[TASK] N substituting for O close to the interface of SiO2 with the polar 4H-SiC surfaces, 0.9 Å deep in amorphous SiO2 measured from interface 1, SiO2 on the (0001) Si face of 4H-SiC, site bonded to 2 Si atoms (remark: one site in one model; its rebonding leaves an atom further out short of a bond; not converged with the cell's size; the same calculation in HSE06 missed its lab check): effective correlation energy U_eff at charge state +1 = -0.19 eV